Simulation summary

- RuNbO4 (Cmmm): r²SCAN ρ 6.33 g/cm³, energy above the convex hull of competing phases 97 meV per atom, E_coh per atom 6.05 eV per atom, electronic density of states at the Fermi level N(E_F) 0.30 per eV per atom
- BTe (R-3m): rev-vdW-DF2 volume per atom 20.7 Å^3/atom